DFT-r2SCAN gives Zr$_{4}$CoNi$_{3}$Bi$_{4}$ (P$\bar{4}$3m, no. 215) (remark: doubtful) a ΔH$_{mix}$ relative to ZrNiBi (F$\bar{4}$3m) and ZrCoBi (F$\bar{4}$3m) of -3.862 meV atom⁻¹.